Calculated properties

We ran HISS on Cl on O's site in amorphous In-Ga-Zn oxide (In:Ga:Zn = 1:3:6) (at an O site originally bonded to Ga at 1.83 Å, Zn at 1.94 Å, Zn at 1.94 Å, Zn at 2.40 Å) (remark: a learned potential made the glass; not checked against measurements; one site in one model) and found that its reaction energy of filling the O vacancy (negative if favourable) (from ½Cl2, charge 0 when empty and +1 when filled, Fermi level at the conduction band minimum) is -1.03 eV and its reaction energy of filling the O vacancy (negative if favourable) (from ½Cl2, charge +2 when empty and +1 when filled, Fermi level at the conduction band minimum) is -2.16 eV.
When the Σ41 (443)[1-10] symmetric tilt grain boundary in fcc Cu is calculated with PBEsol + Landauer transport (remark: the same calculation in r2SCAN missed its lab check; a lower structure may exist; may depend on the cell's size; the boundary changed form in its last relaxation), the specific resistance is 0.140 fΩ m², the mean electron reflection probability is 13.5 % and the Landauer conductance per area is 0.9655 ×10¹⁵ S/m².
When the reaction [C2H3O2]* + Ru(C6H6)(chd) → [C2H3O2]Ru(C6H6)* + chd (Ru(C6H6)(chd) = (benzene)(1,3-cyclohexadiene)ruthenium) at a full inhibitor layer of acetic acid (bound by AcOH + OH* → C2H3O2* + H2O; 3.4 per nm²) on a-SiO$_{2}$ with an OH site density of 4.1 sites/nm² (1.45 nm² supercell, gas pressure 10 Pa) is calculated with transition-state theory on HSE06-D3(BJ)//r²SCAN+rVV10 (remark: not checked against measurements; from a constrained structure, not a true saddle; one patch of a glass that a learned potential made; the products lie above the transition state; the slab has a lower form; with estimated vibrations), the log10 of the rate constant of the reaction from the adsorbed state in s⁻¹ (250 °C) is -18.0.
When gaseous C4H2F5 (SMILES FC1[CH]C(F)(F)C1(F)F) is calculated with ωB97M-V//ωB97X-D3(BJ) (remark: not checked against measurements), the adiabatic ionization energy (the cation is rearranged) is 8.03 eV.
We ran HSE06 on r²SCAN geometries on the recoil ejection of SiH from the surface of hydrogen-terminated silicon (100) in the 2×1 reconstruction (one H at each end of every dimer) (outward momentum normal to the surface imparted to the entire SiH moiety, attached via 3 Si–Si bonds with its Si lying 1.39 Å beneath the topmost atom, 1.18 nm² simulation cell, 0 K) (remark: the same calculation in r2SCAN missed its lab check on differences between elements' cohesive energies) and found that its frozen-atom removal energy (to take neutral SiH far away with every atom frozen) is 7.18 eV.
When an O atom (neighbours Ga at 1.87 Å (which has 4 O), Ga at 1.91 Å (3 O), In at 2.12 Å (5 O); 3.0 Å from the defect) at an O vacancy (charge 0; the missing O was bonded to 1 In, 1 Ga and 1 Zn; nearest metals Ga at 1.5 Å, Zn at 1.7 Å, In at 2.1 Å, Ga at 2.8 Å and Ga at 3.3 Å) in low-density a-InGaZnO$_{4}$ model with ρ = 5.53 g·cm⁻³ is calculated with LAK on r²SCAN geometries (remark: such values missed their lab check; a learned potential made the glass), the quadrupole coupling C_Q of ¹⁷O is 5.71 MHz and the field-gradient asymmetry η is 0.13.
When the gas-phase dissociative electron attachment e⁻ + Bi(OMe)3 → Bi(OMe)2⁻ + OCH3 is calculated with PBE0-D3(BJ)//ωB97X-D3(BJ) (remark: not checked against measurements), the thermochemical threshold energy at 0 K is 1.14 eV.
We ran LDA on vacancy-compensated Mg-doped Pca2₁ Hf$_{0.5}$Zr$_{0.5}$O$_{2}$, Mg on 3.12% of cation sites and vacancies on 1.56% of O sites (+2% biaxial strain relative to the polar phase's (001) plane, lowest-energy orientation for this phase, one Zr$_{16}$Hf$_{15}$MgO$_{63}$ SQS cell) (remark: not checked against measurements) and found that its shortest edge of the pseudocubic cell is 4.932 Å, its middle edge of the pseudocubic cell is 5.096 Å and its longest edge of the pseudocubic cell is 5.292 Å.
When perovskite NaTaO3 ((001) film at -3% biaxial strain, space group Pna21, pseudocubic axes a ≤ b, single domain at 0 K and fixed strain) is calculated with LDA (remark: the same calculation in r2SCAN+rVV10 missed its lab check; seems to include a switch that may be irreversible; the cell is polar, so this may be a frozen ferroelectric's response; the soft mode is very sensitive to the pseudopotentials), the permittivity between fields of ±1 MV/cm (normal to the film) is 251, the polarization induced by 1 MV/cm (normal to the film, in the stiffer sense) is 9.09 μC/cm² and the energy density stored at 1 MV/cm (normal to the film, in the stiffer sense) is 3.79 J/cm³.
When Pt$_{2}$CuAl [P4/mmm] (r2SCAN-optimized geometry) is calculated with LAK + Boltzmann transport with a constant mean free path (remark: the same calculation in r2SCAN missed its lab check), the apparent carrier density from the size of the mean Hall coefficient at 295 K is 1.16 ×10²² cm⁻³ and the Hall mobility at 295 K per nm of mean free path is 2.69 cm²/(V s).
When the gas-phase dissociative electron attachment e⁻ + MoCl(PMe3)2 → Mo(PMe3)2⁻ + Cl is calculated with ωB97M-V//ωB97X-D3(BJ) (remark: not checked against measurements; a ground state's spin is unsure), the thermochemical threshold energy at 0 K is 5.27 eV.
We ran r²SCAN+rVV10 on a (11$\bar{2}$0) slab in vacuum with 5 cation layers cleaved from bulk wurtzite AlN (space group P6_3mc) (clean surface) (remark: this method missed its lab check) and found that its change from the bulk in the spacing between cation layers 1 and 2 (counted from the surface, mean of both faces) is -14.6 % and its change from the bulk in the spacing between cation layers 2 and 3 (counted from the surface, mean of both faces) is 2.9 %.
When a $\mathrm{C_{O}}$ center in corundum (alumina) (1×10²⁰ defects per cm³ in the -1 charge state, 1 unpaired spin each, without phonon-carrier scattering, isotropic average) is calculated with r²SCAN + T-matrix and Boltzmann transport (remark: this method missed its lab check on dopants that give free carriers; leaves out scattering by the defect's spin or reorientation), the lattice thermal conductivity at 300 K (with only the defect's mass change) is 39.4 W/(m K).
We ran r²SCAN+rVV10 on r²SCAN geometries on one impact of a neutral 36 eV Ar atom on graphite(0001) surface (incident along the normal, aimed at a point 0.1 Å from the middle of the widest gap between the top atoms, on a line that passes 1.32 Å from C at the top and 1.36 Å from C at the top, slab at 0 K, at the moment of the greatest force on the projectile) (remark: not checked against measurements; one trajectory, not a mean) and found that its potential energy (relative to the slab at rest and the projectile far away) is 19.85 eV.
We ran PBEsol + Boltzmann transport with a constant relaxation time on LiPtGa2 [Fm-3m] (r2SCAN structure) (remark: the same calculation in r2SCAN missed its lab check on Hall coefficients for a constant mean free path) and found that its ordinary weak-field Hall coefficient at 295 K (negative if electron-like) is 1.41 ×10⁻¹⁰ m³/C.
We ran PBEsol on HSE06 geometries on a $\mathrm{La_{Hf}}$ center in monoclinic hafnium oxide [P2$_{1}$/c] (charge +1, spin 1, about C1 symmetry, nucleus: Hf with 7 O at 2.02 to 2.45 Å, 2.05 Å from the atom with the most spin) (remark: a lower, rearranged state exists) and found that its net spin on the atom (in its Voronoi cell) is -0.009 electrons.
We ran PBE0-D3(BJ)//ωB97X-D3(BJ) on electron-impact ion-pair formation from gas-phase SnCl$_{2}$Br giving SnClBr⁺ and Cl⁻ (remark: not checked against measurements) and found that its thermochemical threshold energy at 0 K is 8.04 eV.
When La3Sn4 [Cmcm] (r2SCAN structure, axes a < b < c) is calculated with PBEsol + Boltzmann transport with a constant mean free path (remark: not checked against measurements), the transverse orbital magnetoresistance Δρ/ρ (averaged over three axes, with field times mean free path at 100 T nm) is 2.4 %, the transverse orbital magnetoresistance Δρ/ρ (averaged over three axes, with field times mean free path at 1000 T nm) is 47 %, the longitudinal orbital magnetoresistance Δρ/ρ (averaged over three axes, with field times mean free path at 100 T nm) is 0.86 % and the longitudinal orbital magnetoresistance Δρ/ρ (averaged over three axes, with field times mean free path at 1000 T nm) is 11 %.
We ran RPBE//r²SCAN+rVV10 on the ligand transfer F* + Al(CH3)3 → CH3* + AlF(CH3)2, which hands CH3 to a top Zn atom (originally bonded to 4 F and 1 O; already with 1 CH3 in place of as many F; already 4.5 Å from its original site) on surface-fluorinated wurtzite ZnO(10$\bar{1}$0), θ(F) = 11.9 nm⁻² (in-plane supercell area: 1.34 nm2) (remark: r2SCAN+rVV10 missed its lab check on barriers; a higher saddle may lie on the way; a lower path may exist; the barrier may be largely the molecule's release from another site; the surface is metastable, as it has a lower form) and found that its activation barrier (from the adsorbed state) is 1.01 eV, its transition-state energy (relative to the separated reactants) is 0.06 eV, its reverse barrier (from an intermediate) is 0.41 eV and its overall barrier (largest rise from any state to a later one, desorption included) is 1.01 eV.
When Pca2_1 HfO$_{2}$:(Al,Ce) with 12.5% Al and 6.25% Ce on the cation sublattice and 3.12% charge-compensating V_O on the O sublattice (σ = 0, Hf$_{26}$Al$_{4}$Ce$_{2}$O$_{62}$ SQS (one configuration), lowest path found for P reversal of 32 f.u., no constraint on the path) is calculated with r²SCAN (remark: not checked against measurements; the path passes a structure below both polar states), the switching barrier is 9.4 meV per formula unit.
When polar orthorhombic (Pca21) ZrO2 with Sc on 12.5% of the cation sites and Nb on 12.5% of the cation sites (stress-free, one quasi-random Zr24Sc4Nb4O64 cell, single domain, axis 1 the long one and 3 along the polarization as counted from fluorite) is calculated with r²SCAN+rVV10 (remark: not checked against measurements), the elastic constant C44 is 84 GPa, the elastic constant C55 is 84 GPa and the elastic constant C66 is 121 GPa.
When an adsorbed Cp layer on the Si-terminated NbSi$_{2}$(10$\bar{1}$2) surface (periodic surface cell of 2.05 square nanometres) is calculated with rev-vdW-DF2 (remark: not checked against measurements), the mean formation energy per adsorbate (3.9 per nm², against CH4(g) and H2(g)) is 5.48 eV, the mean formation energy per adsorbate (4.4 per nm², against CH4(g) and H2(g)) is 5.67 eV and the mean formation energy per adsorbate (5.9 per nm², against CH4(g) and H2(g)) is 6.09 eV.
We ran PBEsol on HSE06 geometries on the $\mathrm{V_{O}}$–$\mathrm{V_{Si}}$ complex in disilicon dinitride oxide (Si$_{2}$N$_{2}$O) [Cmc2$_{1}$] (charge 0, spin 1, about C1 symmetry, nucleus: N with 2 Si at 1.65 to 1.66 Å, 3.04 Å from the atom with the most spin) (remark: the ground state is unsure) and found that its isotropic ¹⁴N hyperfine coupling a is 29.2 MHz, its axial ¹⁴N hyperfine coupling b (A∥ = a + 2b) is 6.36 MHz, its quadrupole coupling eQVzz/h of ¹⁴N is -2.16 MHz and its net spin on the atom (in its Voronoi cell) is 0.295 electrons.
We ran HSE06 on a +2 charged peroxide defect (self-trapped holes) in amorphous indium gallium zinc oxide (In:Ga:Zn = 3:1:2) (on atoms within a few Å of an O site at the top of the valence band, originally bonded to Zn at 1.93 Å, Zn at 1.95 Å, Zn at 2.12 Å, In at 2.22 Å, Fermi level at the conduction band minimum, against the perfect film) (remark: a learned potential made the glass; not checked against measurements, and a related check on crystals missed; one site in one model) and found that its formation energy (charge +2) is 2.71 eV.
We ran ωB97M-V/C-PCM//B3LYP-D4 on rupture of the silicon–oxygen bond of the low-k organosilicate model compound Si(CH$_{3}$)$_{2}$(OH)-OSiH$_{3}$ by the HF$_{2}$⁻ anion in an aqueous medium (3 additional explicit water molecules, 1 M etchant, associative mechanism) (remark: this method missed its lab check) and found that its Gibbs energy of the reactant complex relative to the separated reactants (25 °C) is 24.9 kJ/mol, its Gibbs energy of the first transition state relative to the separated reactants (Si-F forms, 25 °C) is 68.8 kJ/mol, its Gibbs energy of the intermediate relative to the separated reactants (adduct, 25 °C) is 66.0 kJ/mol, its Gibbs energy of the second transition state relative to the separated reactants (Si-O breaks and H transfer, 25 °C) is 67.1 kJ/mol and its Gibbs energy of the product complex relative to the separated reactants (25 °C) is 22.3 kJ/mol.
When the reaction H2(g) + CH3* → H* + CH4(g) (exchange with a surface group; the molecule's H atom bonds to the surface group's C atom, and the rest of the molecule stays on the surface) at a surface Ga atom at the trench's edge on otherwise clean GaAs(001)-β2(2×4) (a neighbouring As bears H, 2.55 nm² cell) is calculated with RPBE//r²SCAN+rVV10 (remark: not checked against measurements), the activation barrier (from the adsorbed state) is 2.30 eV, the transition-state energy (relative to the separated reactants) is 2.36 eV, the reverse barrier (from the adsorbed products) is 2.66 eV and the overall barrier (largest rise from any state to a later one, desorption included) is 2.36 eV.
When gaseous HfF3(NH3) (name: amminetrifluorohafnium) is calculated with binary-encounter-Bethe (BEB) theory on Hartree-Fock orbitals with an ωB97M-V threshold (remark: not checked against measurements; Hartree-Fock's electronic state may differ from DFT's), the total electron-impact ionization cross section at 8 eV is 0.198 Å², the total electron-impact ionization cross section at 10 eV is 0.559 Å², the total electron-impact ionization cross section at 12 eV is 0.857 Å², the total electron-impact ionization cross section at 15 eV is 1.19 Å², the total electron-impact ionization cross section at 20 eV is 2.42 Å² and the total electron-impact ionization cross section at 30 eV is 5.19 Å².
When the product complex of the gas-phase ligand exchange Al(C2H5)3 + BH3 → AlH(C2H5)2 + BH2CH2CH3 (singlet) is calculated with ωB97M-V//ωB97X-D3(BJ) (remark: not checked against measurements), the enthalpy at 298 K relative to the separated reactants is -164.3 kJ/mol.
When the reaction CNH2* → CNH* + H* on Si-terminated CoSi2(111) is calculated with optB88-vdW//rev-vdW-DF2 (remark: not checked against measurements), the reaction energy (each species adsorbed separately) is 0.17 eV.
When a Ga atom (bonded to 6 O) of gaseous tris(acetylacetonato)gallium (Ga(acac)3) (free molecule) is calculated with r²SCAN ΔSCF on r²SCAN+rVV10 geometries (remark: its lab check passed, but lacked some of these elements; its calibration, in a metal, may not carry over), the core-level Ga 2p3/2 binding energy (from the vacuum level, calibrated to one measured line) is 1122.53 eV.
When [Ru(C$_{3}$H$_{4}$N$_{2}$)(OH)(H$_{2}$O)$_{4}$]⁺ in aqueous solution (octahedral, singlet, ligand bound by 1 ring N, protonated at ring N; ligand, in any protonation state: imidazole) is calculated with ωB97M-V/SMD//B3LYP-D4 with 12 explicit outer waters, the total intrinsic atomic orbital charge on the outer waters is 0.15 e.
We ran ωB97X-D3(BJ) on gaseous SnCl3(NC4H8)⁺ (doublet, cation of: trichloro(pyrrolidino)tin) (remark: the ion is at best metastable) and found that its Sn-Cl distance (center to ligand) is 2.251 Å, its Sn-N distance is 2.119 Å, its smallest Cl-Sn-Cl angle is 115 degrees, its largest Cl-Sn-Cl angle is 116 degrees, its smallest Cl-Sn-N angle is 102 degrees and its largest Cl-Sn-N angle is 103 degrees.